Calculated properties

r²SCAN gives a (11-20) slab of trigonal Pt-Cu-Al compound Pt3CuAl6 (space group P3m1) (8.4 Å thick film) (remark: doubtful) an electronic density of states near the Fermi level (within about 0.2 eV) of 0.355 states/eV per atom. EAM (force field) predicts that the (11-20) surface of PtNi2Cu3 (space group P3m1) (6.5 Å film) has a surface energy γ of 2.1 J m-2. r2SCAN+rVV10 gives germanium replacing oxygen (site 7 of 9) in monoclinic barium vanadium oxide Ba2V3O9 (space group P2_1) (1 in every 18 substituted) (remark: doubtful) a net μ_spin per cell of 2 μ_B and a largest local spin magnetic moment μ_spin of 1.326 μ_B. vdW-DF3-opt1 predicts that tetragonal Ti-Cu-Pt compound Ti3CuPt2 (space group P4/mmm) has a mean atomic volume of 15 Å^3/atom. HSE06 gives the neutral hafnium vacancy in cubic Hf-Ti-Mo-Ni compound HfTiMoNi (space group F-43m) (periodic cell with 32 atoms) an electronic density of states near the Fermi level (within about 0.4 eV) of 0.532 states/eV per atom. HSE06 gives a (010) slab of monoclinic magnesium silver indium selenide Mg2AgInSe4 (space group Cm) (10.6 Å thick film) an ionization potential of 6.0 eV. GGA-PBEsol predicts that a (100) slab of tetragonal CeOBiS2 (space group P4/nmm) (8.1 Å thick film) has a mean nearest-neighbor separation of 2.456 Å, a slab thickness between the outermost nuclei of 6.268 Å and a minimum atomic pair distance r_min of 2.176 Å. GGA-PBEsol predicts that a (10-11) slab of trigonal Ta-W compound Ta2W (space group P-3m1) (9.2 Å thick film) has an electronic density of states near the Fermi level (within about 0.2 eV) of 1.028 states/eV per atom.